Computed values

When trigonal CrCdRbBr6 (P312, #149) is calculated with hybrid DFT (HSE06), the calculated least direct gap is 3.26 eV.

When tetragonal BiNd2 (I4/mmm, #139) is calculated with r²SCAN+rVV10, the wavelength (dip in reflectance) is 650 nm and the reflectance (dip in reflectance) is 39 %.

When Sc3PbC (Pm-3m) is calculated with DFT (r2SCAN), the absorption of a small sphere in water (400 to 700 nm) is 12 μm²/μm³ and the absorption of a small sphere in water (700 to 1350 nm) is 3.2 μm²/μm³.

We ran r²SCAN+U shifted to the HSE06 gap on triclinic Np3U2O10 (P-1, #2) and found that its calculated onset above band gap is 0.17 eV, its onset of direct absorption at 10 per μm is 2.19 eV, its direct absorption at 589 nm is 6.4 per μm and its efficiency of an ideal solar cell 0.5 μm thick by direct absorption is 20.7 %.

We ran r²SCAN+rVV10 on FrTl5I6 (C2/m) and found that its energy above hull is 39 meV/atom, its density is 6.23 g/cm³ and its formation energy with spin-orbit coupling is -0.783 eV/atom.

When HfZrFe2 (P4/mmm) is calculated with DFT (r2SCAN), the volume is 15.8 Å³ per atom.

When CaNiIn (Pnma) is calculated with DFT (r2SCAN), the formation energy is -0.34 eV per atom.

We ran r²SCAN+rVV10 on monoclinic C17H13NO2 (P2_1, #4) and found that its mean Bader basin volume (C) is 9.5 Å³, its mean Bader basin volume (H) is 6.1 Å³, its mean Bader basin volume (O) is 16.3 Å³ and its mean Bader basin volume (N) is 14.3 Å³.